Simulation summary

Task: estimate the rev-vdW-DF2//r2SCAN+rVV10 result for the reaction [C2H5O]* + Hf(MeCp)2Me(OMe) → Me* + [C2H5O]Hf(MeCp)2(OMe) (Hf(MeCp)2Me(OMe) = methoxo(methyl)bis(methylcyclopentadienyl)hafnium) at a full inhibitor layer of ethanol (bound by EtOH → C2H5O* + ½ H2; 5.7 per nm²), less one molecule per cell, on clean (0001) facet of Ru (simulation cell cross-section 1.57 nm²) (remark: not checked against measurements).
Answer: reaction energy with the products still adsorbed, referenced to the separated reactants -0.38 eV